SrCdAlF7 [Pbca] by r2SCAN => formation energy -3.58 eV/atom
ordered Hf0.5Zr0.5Fe2 [F-43m] by r2SCAN => formation energy -0.23 eV/atom
KAl2SbO6 [I4/mmm] by r2SCAN => formation energy -2.23 eV/atom
SrCoO2F [P21/m], no spin by r2SCAN+U => formation energy -2.22 eV/atom
Li3MnSiO4(O2) [P2_1/m] by HSE06 => formation energy -2.02 eV/atom
Cr2Bi3 [P-3m1] by r2SCAN+rVV10 => formation energy 0.04 eV/atom
YGa3O6 [P6_3/mmc] by r2SCAN => formation energy -2.24 eV/atom
BaB5O7N [P2_1] by r2SCAN => formation energy -2.53 eV/atom